DFT results

Calculations on TiMn2 (P6_3/mmc) (+1.2% isotropic strain within the (0001) plane) with PBE yield a cell parameter a of 4.793 Å, a c lattice constant of 7.745 Å, a ρ of 6.798 g/cc, a mean nearest-neighbor separation of 2.481 Å, a d_min(Mn–first shell) of 2.315 Å and a longest Mn–neighbour distance in the first coordination sphere of 2.479 Å. Measurements on unstrained TiMn2 (C14, P63/mmc) find a = 4.825, c = 7.917 Å.

Calculations on Ni3Al4 (C2/m) with PBE yield a cell parameter a of 11.41 Å, a cell parameter along the b axis of 3.883 Å, a c lattice constant of 4.800 Å, a ρ of 4.657 g/cc, a mean nearest-neighbor separation of 2.417 Å and a lattice angle β of the conventional cell of 107.7 °.